Crystal; Space group; Case; Method; Result
SrSc2Se4; Pnma; temperature: 300; r2SCAN+rVV10; "lattice contribution to the thermal conductivity at 300 K, maximized over direction (Boltzmann equation, r2SCAN functional) 5.05 W/(m·K); directionally averaged lattice thermal conductivity κ_l at 300 K for a monoisotopic composition (Peierls–Boltzmann equation, r2SCAN) 3.29 W/(m·K); Γ_4ph/Γ_total of heat-carrying phonons at 300 K (r2SCAN, BTE) 7.7 %; r2SCAN BTE mean free path Λ_50 at 50% thermal conductivity accumulation at 300 K 20.8 nm; lattice thermal conductivity along the a axis at 300 K from the Boltzmann transport equation with r2SCAN 2.23 W/(m·K); lattice thermal cond. κ_latt ∥ b (T = 300 K, r2SCAN, Boltzmann eq.) 5.05 W/(m·K)"
Cs4HgGa12Sb6P4; R3; -; r2SCAN; lattice contribution to the thermal conductivity at 300 K, maximized over direction (Boltzmann equation, r2SCAN functional) 0.85 W/(m·K)
BeAl2SiAs4; I-4; temperature: 300; r2SCAN; "lattice contribution to the thermal conductivity at 300 K, maximized over direction (Boltzmann equation, r2SCAN functional) 89.36 W/(m·K); directionally averaged lattice thermal conductivity κ_l at 300 K for a monoisotopic composition (Peierls–Boltzmann equation, r2SCAN) 85.00 W/(m·K); Γ_4ph/Γ_total of heat-carrying phonons at 300 K (r2SCAN, BTE) 10.8 %; r2SCAN BTE mean free path Λ_50 at 50% thermal conductivity accumulation at 300 K 570.7 nm; lattice thermal conductivity along the a axis at 300 K from the Boltzmann transport equation with r2SCAN 89.36 W/(m·K); lattice thermal cond. κ_latt ∥ b (T = 300 K, r2SCAN, Boltzmann eq.) 89.36 W/(m·K)"
Zr3GeO8; I-42m; -; r2SCAN; "lattice contribution to the thermal conductivity at 300 K, maximized over direction (Boltzmann equation, r2SCAN functional) 4.87 W/(m·K); phonon thermal conductivity divided by linear expansion coefficient at 300 K from r2SCAN 0.72 MW/m"
Zn2AuGaTe4; I-42m; temperature: 300; r2SCAN; "lattice contribution to the thermal conductivity at 300 K, maximized over direction (Boltzmann equation, r2SCAN functional) 1.61 W/(m·K); directionally averaged lattice thermal conductivity κ_l at 300 K for a monoisotopic composition (Peierls–Boltzmann equation, r2SCAN) 1.52 W/(m·K); Γ_4ph/Γ_total of heat-carrying phonons at 300 K (r2SCAN, BTE) 25.5 %; r2SCAN BTE mean free path Λ_50 at 50% thermal conductivity accumulation at 300 K 34.1 nm; lattice thermal conductivity along the a axis at 300 K from the Boltzmann transport equation with r2SCAN 1.61 W/(m·K); lattice thermal cond. κ_latt ∥ b (T = 300 K, r2SCAN, Boltzmann eq.) 1.61 W/(m·K)"
Li2CuSb; F-43m; temperature: 300; r2SCAN+rVV10; "lattice contribution to the thermal conductivity at 300 K, maximized over direction (Boltzmann equation, r2SCAN functional) 4.62 W/(m·K); directionally averaged lattice thermal conductivity κ_l at 300 K for a monoisotopic composition (Peierls–Boltzmann equation, r2SCAN) 4.67 W/(m·K); Γ_4ph/Γ_total of heat-carrying phonons at 300 K (r2SCAN, BTE) 23.5 %; r2SCAN BTE mean free path Λ_50 at 50% thermal conductivity accumulation at 300 K 13.1 nm; lattice thermal conductivity along the a axis at 300 K from the Boltzmann transport equation with r2SCAN 4.62 W/(m·K); lattice thermal cond. κ_latt ∥ b (T = 300 K, r2SCAN, Boltzmann eq.) 4.62 W/(m·K)"
ZrSn2O6; Pnnm; temperature: 300; r2SCAN; "lattice contribution to the thermal conductivity at 300 K, maximized over direction (Boltzmann equation, r2SCAN functional) 37.56 W/(m·K); directionally averaged lattice thermal conductivity κ_l at 300 K for a monoisotopic composition (Peierls–Boltzmann equation, r2SCAN) 27.69 W/(m·K); Γ_4ph/Γ_total of heat-carrying phonons at 300 K (r2SCAN, BTE) 3.7 %; r2SCAN BTE mean free path Λ_50 at 50% thermal conductivity accumulation at 300 K 69.9 nm; lattice thermal conductivity along the a axis at 300 K from the Boltzmann transport equation with r2SCAN 19.56 W/(m·K); lattice thermal cond. κ_latt ∥ b (T = 300 K, r2SCAN, Boltzmann eq.) 23.46 W/(m·K)"
KNa3InGa3BiSb15; Pm; temperature: 300; r2SCAN+rVV10; "lattice contribution to the thermal conductivity at 300 K, maximized over direction (Boltzmann equation, r2SCAN functional) 1.01 W/(m·K); directionally averaged lattice thermal conductivity κ_l at 300 K for a monoisotopic composition (Peierls–Boltzmann equation, r2SCAN) 0.53 W/(m·K); Γ_4ph/Γ_total of heat-carrying phonons at 300 K (r2SCAN, BTE) 22.6 %; r2SCAN BTE mean free path Λ_50 at 50% thermal conductivity accumulation at 300 K 8.3 nm; lattice thermal conductivity along the a axis at 300 K from the Boltzmann transport equation with r2SCAN 0.27 W/(m·K); lattice thermal cond. κ_latt ∥ b (T = 300 K, r2SCAN, Boltzmann eq.) 1.01 W/(m·K)"